crystal & case & method & remark & result \\
\hline
reaction AlH(CH3)2* → AlH(CH3)* + CH3* on Al/Ni-terminated NiAl(110) precovered with 3.0 Me-amd per nm² & 1.64 nm² cell, Me-amd: N,N'-dimethylacetamidinate & optB88-vdW//rev-vdW-DF2 & the same calculation in rev-vdW-DF2 missed its lab check on clean surfaces' barriers; the barrier may be too high, as the path starts above the reactants' lowest state; the layer rearranges into a higher form than its reference, and a lower one may exist & activation energy from the adsorbed reactant 0.67 eV; reverse activation energy relative to the separately adsorbed products 0.99 eV; apparent activation energy relative to the gas-phase reactant -0.23 eV \\
reaction Co(iPr-dad)2* → Co(CH3CH(CH3)NCHCNCH(CH3)CH3)(iPr-dad)* + H* on Co/Si-terminated CoSi(100) precovered with 14.1 Si per nm² & 1.56 nm² cell, iPr-dad: 1,4-diisopropyl-1,4-diazabutadiene & r²SCAN+rVV10//rev-vdW-DF2 & the same calculation in rev-vdW-DF2 missed its lab check on clean surfaces' barriers; the surface itself rearranges; the energy of spin polarization is rev-vdW-DF2's; the slab's lower magnetic state isn't used & activation energy from the adsorbed reactant 1.13 eV \\
surface reaction SiH2I2_ad → SiH2I_ad + I_ad on Si-precovered, Si-terminated C54-TiSi2(111) (8.8 Si_ad nm⁻²) & surface cell area 1.36 nm² & r²SCAN+rVV10//rev-vdW-DF2 & the same calculation in rev-vdW-DF2 missed its lab check on clean surfaces' barriers & activation energy from the adsorbed reactant 0.46 eV; reverse activation energy relative to the separately adsorbed products 1.23 eV; apparent activation energy relative to the gas-phase reactant -0.08 eV \\
the reaction Co(CO)3* → Co(CO)2* + CO* on Si-terminated CoSi2(111) precovered with 2.7 Co per nm² & 1.12 nm² cell & rev-vdW-DF2 & this method missed its lab check on clean surfaces' barriers & activation energy from the adsorbed reactant 0.11 eV \\